{"formula": "SnSi₅C₆", "sg": "Cm, no. 8", "case": "B_C (site 4 of 6), 1 in every 12 substituted", "xc": "PBE+D3", "substitution energy [eV]": 1.57}
{"formula": "SnTiS₄", "sg": "P2/m, no. 10", "case": "Hf_Ti, 1 in every 4 substituted", "xc": "DFT-r2SCAN", "remark": "doubtful: it includes the strain energy of another functional's geometry", "substitution energy [eV]": -1.03}
{"formula": "α-SnO", "sg": "P4/nmm", "case": "Sb substituting for Sn, 1 in 16", "xc": "DFT (LDA)", "remark": "doubtful: it includes the strain energy of another functional's geometry", "substitution energy [eV]": 1.09}
{"formula": "Zn2SeTe", "sg": "P2", "case": "Br substituting for Se (site 1 of 2), 1 in 6", "xc": "DFT-PBEsol", "substitution energy [eV]": 0.71}
{"formula": "ordered Sc₀.₅In₀.₅ZrN₂", "sg": "R3m, no. 160", "case": "Al_In, 1 in every 4 substituted", "xc": "DFT-r2SCAN", "substitution energy [eV]": -2.17}
{"formula": "molybdenum mononitride (MoN)", "sg": "P6₃/mmc, no. 194", "case": "Bi_Mo (site 2 of 2), 1 in every 16 substituted", "xc": "DFT-PBE", "substitution energy [eV]": 5.27}
{"formula": "manganese aluminum boride MAB phase", "case": "Co_Mn, 1 in every 10 substituted", "xc": "PET-OMat-S (machine-learned potential)", "substitution energy [eV]": 0.54}
{"formula": "Zn₃P₂S₈", "sg": "P4̄n2, no. 118", "case": "Ga_Zn (site 2 of 2), 1 in every 6 substituted", "xc": "RPBE+D3", "remark": "doubtful: it includes the strain energy of another functional's geometry", "substitution energy [eV]": 1.49}
{"formula": "Hg₂Cd₅SeTe₆", "sg": "Imm2, no. 44", "case": "P_Te (site 1 of 3), 1 in every 12 substituted", "xc": "MACE-MPA-0 (machine-learned potential)", "substitution energy [eV]": 0.97}
{"formula": "GaAl3PSb2As", "sg": "Pm", "case": "Ge substituting for Sb (next to 4 Al), 1 in 8", "xc": "DFT-PBEsol", "remark": "doubtful", "substitution energy [eV]": 0.71}
{"formula": "ordered Ba₀.₅Sr₀.₅TiO₃", "sg": "P4mm, no. 99", "case": "vanadium incorporated on the Ti sublattice (6-fold site), 1 in every 6 substituted", "xc": "AM05", "remark": "doubtful: it includes the strain energy of another functional's geometry", "substitution energy [eV]": 2.38}
{"formula": "AlOs₂W", "sg": "Fm3̄m, no. 225", "case": "Ge_Al, 1 in every 8 substituted", "xc": "optB86b-vdW", "remark": "doubtful: it includes the strain energy of another functional's geometry", "substitution energy [eV]": 1.74}
{"formula": "IrRu", "sg": "R3̄m, no. 166", "case": "Pt_Ru, 1 in every 16 substituted", "xc": "PET-OMAD-S (machine-learned potential)", "substitution energy [eV]": -0.03}
{"formula": "ordered Ge₀.₁₂₅Si₀.₈₇₅", "sg": "R3, no. 146", "case": "Sb_Ge, 1 in every 4 substituted", "xc": "DFT-r2SCAN", "substitution energy [eV]": 0.63}
{"formula": "ordered Cd₀.₅Hg₀.₅S₀.₅Te₀.₅", "sg": "R3m, no. 160", "case": "I_S, 1 in every 7 substituted", "xc": "PET-MAD-S 1.6 (machine-learned potential)", "substitution energy [eV]": -0.34}
{"formula": "SnSi₂CGe₂", "sg": "P3m1, no. 156", "case": "As_Ge (3-fold site), at a (0001) biaxial strain of -2% (ordered structure's axes), site fraction 1/8", "xc": "MACE-MPA-0 (machine-learned potential)", "substitution energy [eV]": -0.22}
{"formula": "ordered In₀.₇₅Ga₀.₂₅Te₀.₂₅Se₀.₇₅", "sg": "P3m1, no. 156", "case": "Bi_Se (site 3 of 3), 1 in every 12 substituted", "xc": "SevenNet-0+D3(BJ) (machine-learned potential)", "substitution energy [eV]": 1.72}
{"formula": "Hf₅C₂N₃", "sg": "C2/m, no. 12", "case": "S_N (site 2 of 2), 1 in every 9 substituted", "xc": "PET-OMAD-S (machine-learned potential)", "substitution energy [eV]": 1.94}
{"formula": "ordered W₀.₅Mo₀.₅S₂", "sg": "P6̄m2, no. 187", "case": "Bi_W, 1 in every 4 substituted", "xc": "optB88-vdW", "remark": "doubtful: it includes the strain energy of another functional's geometry", "substitution energy [eV]": 6.10}
{"formula": "ordered SnSi₁.₅Ge₁.₅C", "sg": "P1, no. 1", "case": "In_Sn (site 1 of 2), 1 in every 6 substituted", "xc": "AM05", "remark": "doubtful: it includes the strain energy of another functional's geometry", "substitution energy [eV]": -0.04}
{"formula": "ZnLi₃", "sg": "Fm3̄m, no. 225", "case": "Sn_Zn, 1 in every 8 substituted", "xc": "PBE+D3(BJ)", "remark": "doubtful: it includes the strain energy of another functional's geometry", "substitution energy [eV]": -1.43}
{"formula": "Mo₃TaS₈", "sg": "P6̄m2, no. 187", "case": "As_S (site 4 of 4), 1 in every 24 substituted", "xc": "DFT-PBE", "remark": "doubtful: it includes the strain energy of another functional's geometry", "substitution energy [eV]": 1.89}
{"formula": "ordered Na₀.₅Li₀.₅NO₃", "sg": "R3̄, no. 148", "case": "Ca_Li, 1 in every 4 substituted", "xc": "SevenNet-l3i5 (machine-learned potential)", "substitution energy [eV]": -2.55}
{"formula": "bct indium", "case": "Cd_In, 1 in every 27 substituted", "xc": "DFT-PBE", "remark": "doubtful: it includes the strain energy of another functional's geometry", "substitution energy [eV]": 0.08}
{"formula": "Ga₂InN₃", "sg": "P6₃mc, no. 186", "case": "Mg_Ga (site 1 of 2), 1 in every 12 substituted", "xc": "DFT-PBE", "substitution energy [eV]": 0.63}
{"formula": "Si₅C", "sg": "I4̄m2, no. 119", "case": "Co_Si (site 2 of 3), 1 in every 45 substituted", "xc": "DFT-r2SCAN", "remark": "doubtful: this method may have relaxed the cell to another structure than the given one", "substitution energy [eV]": 0.61}
{"formula": "NbTaN", "sg": "P3m1, no. 156", "case": "Mo_Ta, 1 in every 9 substituted", "xc": "DFT-PBEsol", "substitution energy [eV]": 1.06}
{"formula": "nickel antimony sulfide (NiSbS)", "sg": "P2₁3, no. 198", "case": "Se_S, 1 in every 8 substituted", "xc": "optB88-vdW", "remark": "doubtful: it includes the strain energy of another functional's geometry", "substitution energy [eV]": 0.46}
{"formula": "CoMnSrAs₂", "sg": "I4̄m2, no. 119", "case": "Ni_Mn, 1 in every 5 substituted", "xc": "SevenNet-0 (machine-learned potential)", "substitution energy [eV]": -0.23}
{"formula": "CdCaGeP₂", "sg": "P6₃mc, no. 186", "case": "Au_Cd, 1 in every 6 substituted", "xc": "PBE+D3", "remark": "doubtful: it includes the strain energy of another functional's geometry", "substitution energy [eV]": 0.30}
{"formula": "Ti₄O₅", "sg": "I4/m, no. 87", "case": "F_O (5-fold site), 1 in every 20 substituted", "xc": "SevenNet-0 (machine-learned potential)", "substitution energy [eV]": 1.01}
{"formula": "B2 nickel monoaluminide", "case": "Ga_Al, 1 in every 16 substituted", "xc": "optB88-vdW", "remark": "doubtful: it includes the strain energy of another functional's geometry", "substitution energy [eV]": 0.72}